At the optB88-vdW//rev-vdW-DF2 level, the reaction N2* → 2 N* on Ni/Si-terminated NiSi(111) (remark: not checked against measurements) shows a surface reaction energy ΔE, each adsorbate in its own cell of -1.23 eV. According to scalar-relativistic PBE0, an isolated pair of neutral B and Cu atoms (lowest electronic state found, relative to the separate atoms) (remark: not checked against measurements) has an interaction energy ΔE_int at 0.35 Å of 816.5 eV, an interaction energy ΔE_int at 0.4 Å of 586.6 eV, an interaction energy ΔE_int at 0.45 Å of 429.0 eV, an interaction energy ΔE_int at 0.5 Å of 315.0 eV, an interaction energy ΔE_int at 0.6 Å of 169.7 eV and an interaction energy ΔE_int at 0.7 Å of 92.85 eV. According to ωB97M-V//ωB97X-D3(BJ), the gas-phase DEA pathway from VO(OH)3 to the fragment anion OH⁻ and its neutral counterpart VO(OH)2 (remark: not checked against measurements) has a thermochemical reaction threshold ΔE(0 K) of 2.14 eV. At the ωB97X-D3(BJ) level, gaseous GaCl3(NMe3)⁺ (doublet, in loosely held pieces, cation of: trichloro(trimethylamine)gallium) shows a Ga partial atomic charge (Hirshfeld) of 0.55 e, a lowest Hirshfeld partial charge on any Cl atom of -0.18 e, a most positive chlorine Hirshfeld atomic charge of -0.11 e, a Hirshfeld Nα − Nβ for the Ga atom of 0.00 and a per-atom Cl Hirshfeld spin population of 0.00. According to optB88-vdW//rev-vdW-DF2, *SiClI2 → *SiI2 + *Cl on the Co/Si-terminated CoSi(100) facet (remark: not checked against measurements) has a surface reaction energy ΔE, each adsorbate in its own cell of -0.08 eV. According to PBE0-D3(BJ)//ωB97X-D3(BJ), the gas-phase dissociative ionization e⁻ + SiMe3(OCH2CF3) → SiMe2(OCH2CF3) + CH3⁺ + 2 e⁻ (remark: not checked against measurements) has a thermochemical reaction threshold ΔE(0 K) of 13.83 eV. At the DD-PBE0 on r2SCAN geometries level, a single Ca impurity atom in fluorosilicate glass (FSG) (SiOF) with 7% F (charge +2, Fermi level at mid-gap, mean over cells' lowest sites) (remark: not checked against measurements; the glass is a bond-switching model) shows a solution energy (atomic Ca reference) of -4.99 eV. At the transition-state theory on rev-vdW-DF2//r2SCAN+rVV10 (no better than guessing on published processes) level, the initial uptake of tricarbonyl(trimethylenemethane)ruthenium after the inhibitor acetic acid (100 Pa; a full layer wherever it stays) on bare TiN(100) versus amorphous Si3N4 with 4.3 NH2 and 4.3 NH per nm² (precursor at 10 Pa) (remark: this method missed its lab check on sticking probabilities; first steps on ideal surfaces, not a film's selectivity; one patch of a glass that a learned potential made; the slab has a lower form; this approach missed its lab check on selectivity; uptake on Si3N4 is rough; uptake on TiN(100) may be too low) shows a base-10 logarithm of the TiN(100)-to-Si3N4 uptake rate ratio at 150 °C of -23.3, a base-10 logarithm of the TiN(100)-to-Si3N4 uptake rate ratio at 250 °C of -19.3 and a base-10 logarithm of the TiN(100)-to-Si3N4 uptake rate ratio at 350 °C of -16.5. At the rev-vdW-DF2//r2SCAN+rVV10 level, the reaction Si2H6(g) + H* → Si2H5* + H2(g) (exchange with a surface group; the molecule's Si atom gives one of its own H atoms to the leaving group, and takes the surface's) at a surface Si atom that is rebonded to a step on H-covered Si(001)-2×1 with rebonded SB steps (4.73 nm² cell) (remark: not checked against measurements) shows a transition-state energy relative to the adsorbed state of 2.06 eV, a transition-state energy relative to the separated reactants of 1.66 eV, a reverse activation barrier measured from the adsorbed final state of 2.08 eV and an overall energy barrier including desorption (largest rise from any state to a later one) of 2.06 eV. According to r2SCAN+rVV10, B-substituted Al0.75Sc0.25N in the layered hexagonal phase, kept flat, with B at 8.33% cation-site occupancy (clamped to the wurtzite phase's (0001) plane at +2% biaxial strain, one quasi-random Al32Sc12B4N48 cell) has an effective coordination number around Al of 3.9, an average bond length of Al of 1.912 Å, an effective coordination number around B of 2.9, an average bond length of B of 1.537 Å, an effective coordination number around Sc of 4.5 and an average bond length of Sc of 2.090 Å. At the ωB97M-V on a saddle from the learned potential OrbMol-v2 level, the homogeneous gas reaction CrO2Cl2 + HCl → CrO(OH)Cl3 (addition route) (remark: not checked against measurements; DFT didn't confirm this saddle) shows a relative electronic energy ΔE of the singlet TS (separated reactants as zero) of 127.0 kJ mol⁻¹. At the r2SCAN+rVV10 with HSE06 band edges level, Li_{B} in h-BN in No. 194 shows a zero-phonon line (ZPL) for electron capture at q = 0 of 2.89 eV, a lattice reorganization energy λ (e⁻ capture, initial q = 0) of 0.49 eV, a mean energy of the phonons coupled to electron capture by a center of charge 0 of 115 meV, a classical NMP barrier (e⁻ capture, initial charge state 0) of 2.94 eV and a FWHM at 300 K of the luminescence from electron capture by a centre of charge 0 of 0.57 eV. At the ωB97M-V//ωB97X-D3(BJ) level, gaseous Si(tBu)F2 (name: (tert-butyl)difluorosilicon) (remark: not checked against measurements) shows a vertical IE of 8.22 eV, an ionization energy (adiabatic) of 7.18 eV, an EA_v of 1.12 eV and a VDE of the anion of 2.30 eV. According to harmonic transition-state theory on r2SCAN+rVV10//rev-vdW-DF2, the RhCl3 + H → RhCl2 + HCl reaction with all species adsorbed on Rh(111) (remark: the same calculation in rev-vdW-DF2 missed its lab check on barriers; only an estimate, as no saddle converged; the slab's lower magnetic state isn't used) has a log10 of the forward rate constant in s⁻¹ at 200 °C, per site at unit coverages of -1.6, a log10 of the forward rate constant in s⁻¹ at 300 °C, per site at unit coverages of 1.1, a log10 of the forward rate constant in s⁻¹ at 400 °C, per site at unit coverages of 3.1 and a log10 of the backward rate constant in site⁻¹ s⁻¹ at 300 °C and unit coverages of 11.5. According to transition-state theory on HSE06-D3(BJ)//r2SCAN+rVV10, Mo(CO)6 adsorbed on a full inhibitor layer of HCOOH (bound by HCOOH + NH2* → CHO2* + NH3; 4.3 per nm²) on amorphous Si3N4 with surface densities of 4.3 NH2 and 4.3 NH per nm² (1.16 nm² cell, gas at 10 Pa) (remark: not checked against measurements; one patch of a glass that a learned potential made; the slab has a lower form; with estimated vibrations) has a log10 of the equilibrium fractional coverage of the molecular (non-dissociated) precursor state at 250 °C, ignoring its reactions of -7.2. According to DD-PBE0 on HSE06 geometries, B_{C} in 3C-SiC (3C polytype, charge 0, spin 1/2, about C1 symmetry, nucleus: Si with 3 C at 1.87 to 1.88 Å and 1 B at 2.02 Å, 2.02 Å from the atom with the most spin) (remark: the isotropic part lacks core polarization) has an A_iso(²⁹Si) of -41.2 MHz and a ²⁹Si dipolar hyperfine coupling T (A∥ = a_iso + 2T) of -24.5 MHz. According to DD-r2SCAN, a vacancy of Al in alpha-Al2O3 in R-3c (in its lowest form at each charge) (remark: not checked against measurements) has an Ω_rel for q = -3 with EF at the valence-band maximum of 6.3 Å^3, a defect relaxation volume in charge state -3 at EF = E_CBM of -17.9 Å^3, a strain derivative of the defect formation energy, dE_f/dε, for biaxial tension in the (001) plane, q = -3, EF at the VBM of -351 meV/% and a ∂E_form/∂ε for [100] uniaxial loading with free lateral relaxation, tensile strain positive, charge -3, Fermi energy at the VBM of -124 meV/%. According to r2SCAN+rVV10//rev-vdW-DF2, the reaction RhF2* + H* → RhF* + HF* on the Al/Rh-terminated RhAl(110) surface (remark: this method puts whole depositions too far uphill) has a surface reaction energy ΔE, each adsorbate in its own cell of 1.47 eV. At the r2SCAN+rVV10 on rev-vdW-DF2 geometries level, an ordered monolayer of the phosphonic acid C18H39O3P (R-PO(OH)2 → RPO3H* + H*, R = octadecyl, H* on a surface anion) on bare wurtzite ZnO(10-10) (2.39 molecules per nm², 2 per cell) (remark: this kind of calculation missed its lab check; such changes were mostly too negative; protons moved, so the layer isn't quite the equation's product) shows a coating-induced work function change Δφ from the vacuum level shift under flat-band conditions of -0.26 eV. According to LAK with a full core hole on r2SCAN geometries, an O atom (neighbours Ga at 1.89 Å (which has 5 O), Zn at 1.91 Å (4 O), In at 2.02 Å (5 O)) in a-InGaZnO4 (defect-free, quenched sample 7, 1 eV broadening, energy scale calibrated to ZnO's measured peak) (remark: not checked against measurements; a learned potential made the glass) has an O K-edge σ_abs at peak 1 of 3 of 0.76 Mb, an oxygen K-edge photoabsorption cross section at peak 2 of 3 of 0.91 Mb and an O K-edge XANES peak cross-section (peak 3 of 3) of 0.78 Mb. At the r2SCAN+rVV10 level, W(NtBu)2(NMe2)2 adsorbed on amorphous HfO2 with 6.7 OH per nm² (coverage 0.42 per nm², intact) (remark: one small patch, and a learned potential made the glass; at best metastable, as a reacted form is lower in r2SCAN+rVV10) shows a deformation energy of the substrate of 0.65 eV, a molecular deformation energy on adsorption of 1.29 eV, an adsorbate-surface interaction energy E_int at the adsorbed geometry of -3.56 eV and a non-local van der Waals contribution to the adsorption energy of -1.13 eV. According to r2SCAN+rVV10, a 3-atom Al cluster on Ru(0001), with a full layer of H in fcc hollows (lowest heaped or upright form) (remark: the heaped form may be barely stable, or a saddle) has a d_min(Al-Al) in the cluster of 2.59 Å, a nearest-neighbour distance to surface H of 1.92 Å, a qB(cluster) of 2.53 e, a Σm_Hirshfeld over the cluster atoms (spin only) of 0.6 μB and a metal–support adhesion energy of the whole cluster, with the free cluster held in its adsorbed shape (positive if bound) of 5.16 eV. According to r2SCAN+rVV10//rev-vdW-DF2, PF3 adsorbed on Ir(111) (remark: the same calculation in rev-vdW-DF2 missed its lab check) has an adsorption energy E_ads (negative = bound) of -2.50 eV and a formation energy relative to HF(g), PH3(g) and H2(g) of -3.89 eV. At the RPBE level, Mn segregant at the Ti-terminated Cu(111)/TiN(111) coincidence interface (one solute atom per 0.66 nm², matched at 4:3 surface cells, rotated by 30°, TiN strained by -2.4% and -2.4%) (remark: the same calculation in r2SCAN missed its lab check; an idealized interface, with no sites tried inside the TiN; the conductor would break within itself first) shows a solute-induced change in the work of separation per solute atom in the Rice-Wang model, solute on the Cu side after fracture (negative = embrittling) of 0.09 eV. According to PBE0-D3(BJ)//ωB97X-D3(BJ), the gas-phase dissociative electron attachment e⁻ + AsH2(OEt) → AsH2⁻ + OEt (remark: not checked against measurements; a structure keeps a stray imaginary mode) has a thermochemical reaction threshold ΔE(0 K) of 1.49 eV. According to r²SCAN, Mo_{Zr} in ordered PbZr0.5Ti0.5O3 in No. 160 (remark: the spin is unsure) has a local magnetic moment on the Mo atom in charge state -1, within its PAW sphere of 2.25 μB. According to GGA-PBEsol, the band of the bend of SiH bonded to two Cl and Si (the higher in wavenumber of 2 such; one mode per cell) at the reacting site after the step SiH2Cl2(g) → SiHCl2* + H* (at the two atoms of one dimer (bare Si and bare Si)) on clean Si0.75Ge0.25(001)-2×1 (2.4 nm² cell) (remark: not checked against measurements; the product may have lower forms; rough, from few k-points) has an in-plane IR intensity per cell (x + y) of 52 km/mol. At the B2GP-PLYP-D3(BJ)//ωB97X-D3(BJ) level, the gas-phase dissociation GeEt2Cl2 → GeEtCl2 + C2H5 (remark: not checked against measurements) shows a ΔE_diss(0 K) of 3.21 eV. According to ωB97M-V/C-PCM//B3LYP-D4, the breaking of the Si-O bond in a cluster model of SiO2, SiF3-OSi(OH)3, on reaction with HF2⁻ in the aqueous phase (3 further explicit waters, etchant at 1 mol/L, associative path) (remark: this method missed its lab check) has a Gibbs free energy barrier at 25 °C (largest rise from the reactants or any preceding minimum) of 24.0 kJ mol⁻¹ and a base-10 logarithm of the per-bond Eyring rate in s⁻¹ at 25 °C and an etchant concentration of 1 mol L⁻¹ of 8.6. At the LAK on r2SCAN geometries level, a Zn atom (neighbours O at 1.97, 1.98 and 1.98 Å; nearest metal Zn at 2.79 Å; 1.88 Å from the defect) at an O vacancy (charge +1; the missing O was bonded to 4 Zn; nearest metals Zn at 1.9 Å, Zn at 1.9 Å, Zn at 2.0 Å, Zn at 2.1 Å and Zn at 3.5 Å) in amorphous InZnO_x (In/Zn = 1/5) (remark: a learned potential made the glass; it may ionize in a larger cell; this form is never the stable one in HSE06) shows a Ns↑ − Ns↓ in the atom's PAW sphere of 0.038 electrons, a p-projected spin density integrated over the atomic PAW sphere of 0.035 electrons and a l = 2 spin population in the atom's PAW augmentation sphere of 0.006 electrons. According to r2SCAN+rVV10, one Ni atom on free-standing monolayer 1H-WS2 with two neighbouring S vacancies in the upper face (where it lands from above, in a periodic sheet of 79 atoms) has a HOMO energy relative to the vacuum level on the atom's side of -5.67 eV and a lowest unoccupied level relative to vacuum on the atom side of -4.45 eV. At the binary-encounter-Bethe (BEB) theory on Hartree-Fock orbitals with an ωB97M-V threshold level, gaseous In(SH) (name: (sulfanyl)indium) (remark: not checked against measurements) shows a total ionisation cross section σ_ion for 70 eV electrons of 8.72 Å², a total ionisation cross section σ_ion for 100 eV electrons of 8.18 Å², a total ionisation cross section σ_ion for 200 eV electrons of 6.31 Å², a total ionisation cross section σ_ion for 500 eV electrons of 3.72 Å² and a total ionisation cross section σ_ion for 1000 eV electrons of 2.27 Å².